Calculated properties

SevenNet-0 (machine-learned potential) gives NaCrSe2 (R3m) (remark: without LO-TO splitting) a maximum zone-center phonon frequency (no LO-TO splitting) of 227 cm^-1.